Simulation summary

According to GGA-PBEsol, the (11-20) surface of RuCu intermetallic (P-6m2) (3.9 Å thin film) has an average DOS within approximately ±0.2 eV of the Fermi level of 1.550 states/eV per atom. At the GGA-PBEsol level, the (001) surface of Mn5Ga6 intermetallic (Immm) (11.8 Å thin film) shows an average DOS within approximately ±0.2 eV of the Fermi level of 0.696 states/eV per atom, a spin polarization near E_F of -42.35 % and a highest spin moment of any atom of 3.388 Bohr magnetons. At the HSE level, a (100) thin film of Pt4In intermetallic (approx. thickness: 9 Å, orientation: {310} (parent cubic basis), substitution: Pd for outermost Pt) shows an average DOS within approximately ±0.2 eV of the Fermi level of 0.467 states/eV per atom. According to LDA, Rh2AgGa2 intermetallic (P4/mbm) has an average DOS within approximately ±0.2 eV of the Fermi level of 0.381 states/eV per atom. According to r²SCAN, the (100) surface of Sr6InAl intermetallic (I4/mmm) (8.6 Å thin film) has an average DOS within approximately ±0.2 eV of the Fermi level of 0.894 states/eV per atom. At the MS1 level, the (110) surface of YNb2Ru3 intermetallic (P4/mmm) (8.9 Å thin film) shows an average DOS within approximately ±0.2 eV of the Fermi level of 0.755 states/eV per atom. According to r²SCAN+SOC, the (110) surface of Sc5Bi4Te (scandium bismuth telluride) (I4/m) (13.2 Å thin film) has an average DOS within approximately ±0.2 eV of the Fermi level of 0.325 states/eV per atom. According to BEEF-vdW, the (110) surface of NiFe intermetallic (I41/amd) (9.9 Å thin film) has an average DOS within approximately ±0.2 eV of the Fermi level of 1.119 states/eV per atom, a spin polarization near E_F of -69.42 % and a highest spin moment of any atom of 2.984 Bohr magnetons. According to r²SCAN+rVV10, the (100) surface of Mn2AlSi (manganese aluminum silicide) (I4/mmm) (5.6 Å thin film) has an average DOS within approximately ±0.2 eV of the Fermi level of 0.401 states/eV per atom, a spin polarization near E_F of -31.58 % and a highest spin moment of any atom of 3.610 Bohr magnetons. At the HSE level, the (100) surface of Ba2Sr6Ca intermetallic (C2/m) (6.2 Å thin film) (remark: doubtful) shows an average DOS within approximately ±0.2 eV of the Fermi level of 1.637 states/eV per atom. According to r²SCAN+SOC, the (110) surface of Au3InSb2 (gold indium antimonide) (I4/mmm) (5.6 Å thin film) has an average DOS within approximately ±0.2 eV of the Fermi level of 0.555 states/eV per atom. According to r²SCAN, a (0001) thin film of CrPd3Cu3 intermetallic (film thickness ~11 Å, plane indexed on the ordered lattice) (remark: not the ground state) has an average DOS within approximately ±0.2 eV of the Fermi level of 0.619 states/eV per atom, a spin polarization near E_F of 61.46 % and a highest spin moment of any atom of 3.646 Bohr magnetons.